crystal  space group  case  theory  remark  result
ordered WS₁.₅Te₀.₅  No. 10  2D slab, 2 layers  r²SCAN+D3(BJ)-ATM+SOC  -  electron affinity 4.49 eV
Ta-Ni compound TaNi₅  No. 12  (100) surface plane, 15.2 Å film  DFT-r2SCAN  -  mean distance to the nearest neighbour 2.476 Å; distance between the film's outermost nuclei 13.84 Å; shortest distance between two atoms 2.453 Å
Zr-Mn-Cu compound Zr₂MnCu  No. 123  rhenium-for-manganese substitution (ReMn), 1 in 8  DFT-HSE06  -  density of states within about 0.4 eV of the Fermi level 0.633 states/eV per atom
Ca-Y-Rh compound CaY₄Rh₅  No. 123  (101) surface plane, 10.0 Å film  DFT-r2SCAN  -  density of states within about 0.2 eV of the Fermi level 0.527 states/eV per atom
AsP₅Te₆  No. 8  -  HSE06+D3(BJ)  -  calculated band gap 0.00 eV
lead tin selenide Pb₄SnSe₅  No. 12  -  r²SCAN+rVV10  -  energy of formation -0.63 eV/atom
Nb2VC2  C2/m  -  v2-sregTM  -  density of states within about 0.2 eV of the Fermi level 0.437 states/eV per atom
Cr-Ru compound Cr₃Ru  No. 123  -  SevenNet-l3i5 (machine-learned potential)  doubtful: it relaxed to a cell whose proportions differ from the given one's by over 8%  bulk modulus 222 GPa
Mn3B4  Immm  -  DFT-r2SCAN  -  net moment 1.00 μB/atom
Ti-Ru-Pt compound Ti₃Ru₂Pt  No. 123  -  DFT-PBEsol  -  elastic constant C33 311.9 GPa; elastic constant C44 80.73 GPa; Poisson's ratio (Hill average) 0.347; longitudinal speed of sound in a polycrystal 5.624 km/s; transverse speed of sound in a polycrystal 2.721 km/s; elastic Debye temperature 373.2 K
orthorhombic beryllium silicon nitride  No. 33  (010) surface plane, 5.7 Å film  DFT-HSE06  -  calculated band gap 5.43 eV
Ta3WMo  C2/m  (010) surface, 9.1 Å film  DFT-r2SCAN  -  mean distance to the nearest neighbour 2.689 Å; distance between the film's outermost nuclei 6.789 Å; shortest distance between two atoms 2.630 Å
Mg-Fe-Pd compound MgFe₂Pd₉  No. 123  neutral palladium vacancy (VPd) (site 1 of 4), 48-atom cell  DFT-r2SCAN  -  density of states within about 0.4 eV of the Fermi level 0.686 states/eV per atom; spin polarisation near the Fermi level -29.22 %; net spin moment of the cell 35.55 μB; largest spin moment on one atom 3.548 μB
In₃As₂Sb  No. 36  (110) surface plane, 8.6 Å film  DFT-HSE06  -  ionization energy 5.31 eV
strontium copper bismuth antimonide Sr₄Cu₄BiSb₃  No. 44  -  DFT-HSE06  -  energy of formation -0.81 eV/atom
strontium chromium manganese fluoride SrCrMn₂F₈  No. 65  (010) surface plane, 11.1 Å film  DFT-HSE06  not the ground state  net moment 1.17 μB/atom
scandium indium tin carbide Sc₄InSnC₂  No. 187  (11-20) surface plane, 8.3 Å film  r²SCAN+SOC  -  density of states within about 0.2 eV of the Fermi level 0.422 states/eV per atom
ordered Mg₀.₅Zn₀.₅Se₀.₁₂₅Te₀.₈₇₅  No. 25  -  DFT-r2SCAN  -  transverse speed of sound in a polycrystal 2.003 km/s; elastic Debye temperature 214.3 K
La3IrPt  C2/m  (110) surface, 8.2 Å film  DFT-r2SCAN  -  density of states within about 0.2 eV of the Fermi level 0.891 states/eV per atom
scandium zirconium nitride ScZr₂N₃  No. 164  (10-10) surface plane, 5.5 Å film  DFT-PBEsol  -  density of states within about 0.2 eV of the Fermi level 0.630 states/eV per atom
nickel platinum fluoride Ni₂PtF₈  No. 12  (001) surface plane, 12.5 Å film  MACE-MPA-0 (machine-learned potential)  not the ground state  surface energy 0.23 J/m2
ordered In₁.₅Ga₀.₅Te₅  No. 8  -  PET-OMAD-S+D3(BJ) (machine-learned potential)  -  bulk modulus 31 GPa
ordered W₀.₇₅Mo₀.₂₅S₁.₇₅Se₀.₂₅  No. 6  neutral native tungsten interstitial (Wᵢ), 24-atom cell  optB88-vdW  doubtful: the cells may differ in a second way, such as a distortion that only some of them made, so their differences needn't come from the stated change  calculated gap between filled and empty levels 0.000 eV
Sn₂GeS₂Se₄  -  2D slab  DFT-HSE06  doubtful: it includes the strain energy of another functional's geometry  energy of mixing from Sn3S2Se4 and Ge3S2Se4 as such sheets 5.260 meV/atom
CaPtAuAl2  P4/nmm  (100) surface, 8.6 Å film  r²SCAN+SOC  doubtful: it includes the strain energy of another functional's geometry  surface energy 1.14 J/m2
titanium tin oxide Ti₆Sn₂O  No. 164  (0001) surface plane, 18.9 Å film  DFT-PBEsol  -  work function 4.38 eV
yttrium scandium nitride Y₃Sc₅N₈  No. 6  neutral yttrium antisite on the scandium site (YSc) (site 3 of 5), 32-atom cell, from the pure elements  r²SCAN+D3(BJ)-ATM  -  defect formation energy 0.55 eV
tin titanium oxide Sn₂TiO₄  No. 135  manganese-for-titanium substitution (MnTi), 1 in 4  DFT-PBEsol  -  substitution energy 4.17 eV
Tl₅F₃Br₂  No. 12  oxygen-for-fluorine substitution (OF) (4-fold site), 1 in 9  DFT-HSE06  -  calculated widest gap near the Fermi level 1.276 eV; calculated gap between filled and empty levels 1.010 eV; net spin moment of the cell 1 μB; largest spin moment on one atom 0.303 μB
V-Rh compound V₁₅Rh  No. 221  neutral carbon interstitial (Cᵢ), 32-atom cell, V-rich  DFT-HSE06  doubtful: it includes the strain energy of another functional's geometry  defect formation energy -1.48 eV
Zr3TiSeTe7  P3m1  neutral Te vacancy (site 4 of 7), 36-atom cell, from the pure elements  MS-PBEl  doubtful: it includes the strain energy of another functional's geometry  defect formation energy 2.25 eV
Hf3TaS4Se4  Cm  neutral Se vacancy (site 4 of 4), 24-atom cell  rev-vdW-DF2  -  density of states within about 0.4 eV of the Fermi level 0.465 states/eV per atom